SrNi4Ga6 in P-6m2 by r²SCAN => ε′(633 nm) -11, dielectric loss factor ε″ at 633 nm wavelength 19
cubic TbB12 in Fm-3m, no. 225 by r²SCAN => ε′(633 nm) 7.9, dielectric loss factor ε″ at 633 nm wavelength 5.7
SmPd2Ga in Pnma by r²SCAN => ε′(633 nm) -2.2, dielectric loss factor ε″ at 633 nm wavelength 19
tetragonal LaRhSi in P4/nmm, no. 129 by r²SCAN => ε′(633 nm) 3.6, dielectric loss factor ε″ at 633 nm wavelength 13
orthorhombic Sc3OsO in Cmcm, no. 63 by r²SCAN => ε′(633 nm) 8.1, dielectric loss factor ε″ at 633 nm wavelength 16
orthorhombic Ta2Nb3W in Cmmm, no. 65 by r²SCAN => ε′(633 nm) -0.28, dielectric loss factor ε″ at 633 nm wavelength 18
orthorhombic Y4IrGe8 in Pmm2, no. 25 by r²SCAN => ε′(633 nm) 0.45, dielectric loss factor ε″ at 633 nm wavelength 14
tetragonal Ba2PdZn3Ga4 in P-4m2, no. 115 by r²SCAN => ε′(633 nm) -8.6, dielectric loss factor ε″ at 633 nm wavelength 16
orthorhombic CaNiAl4 in Pmma, no. 51 by r²SCAN => ε′(633 nm) 3.2, dielectric loss factor ε″ at 633 nm wavelength 40
tetragonal Ca5In in P4/mmm, no. 123 by r²SCAN => ε′(633 nm) -8.6, dielectric loss factor ε″ at 633 nm wavelength 4.5
MnB4 in Immm by r²SCAN => ε′(633 nm) 15, dielectric loss factor ε″ at 633 nm wavelength 8.5
tetragonal Mg3Au12Ga in P4/mmm, no. 123 by r²SCAN => ε′(633 nm) -10, dielectric loss factor ε″ at 633 nm wavelength 9.3
monoclinic Cu3SnSe3S in Cm, no. 8 by r²SCAN => ε′(633 nm) 4.3, dielectric loss factor ε″ at 633 nm wavelength 4.7
Ba2Cu2In in Cmmm by r²SCAN => ε′(633 nm) -4.1, dielectric loss factor ε″ at 633 nm wavelength 12
rhombohedral Ir3Te8 by r2SCAN+rVV10 => ε′(633 nm) 17, dielectric loss factor ε″ at 633 nm wavelength 19
tetragonal Ta6CrPt in I4/mmm, no. 139 by r²SCAN => ε′(633 nm) -7.3, dielectric loss factor ε″ at 633 nm wavelength 24
RhPt3Bi4 in P2/m by r²SCAN => ε′(633 nm) -14, dielectric loss factor ε″ at 633 nm wavelength 19
orthorhombic Ag2Au4Al in Cmmm, no. 65 by r²SCAN => ε′(633 nm) -21, dielectric loss factor ε″ at 633 nm wavelength 13
Zr2AuGa in P4/mmm by r²SCAN => ε′(633 nm) -0.17, dielectric loss factor ε″ at 633 nm wavelength 21
tetragonal Fe3Al in I4/mmm, no. 139 by r²SCAN => ε′(633 nm) -1.4, dielectric loss factor ε″ at 633 nm wavelength 20
orthorhombic SrRh3Si2 in Imma, no. 74 by r²SCAN => ε′(633 nm) -0.38, dielectric loss factor ε″ at 633 nm wavelength 16
hexagonal Ca3PtIn3Sn2 in P-62m, no. 189 by r²SCAN => ε′(633 nm) -0.70, dielectric loss factor ε″ at 633 nm wavelength 28
tetragonal Nb5Si2P in I4/mcm, no. 140 by r²SCAN => ε′(633 nm) -0.64, dielectric loss factor ε″ at 633 nm wavelength 19
trigonal LaZnAlGe2 in P3m1, no. 156 by r²SCAN => ε′(633 nm) 13, dielectric loss factor ε″ at 633 nm wavelength 17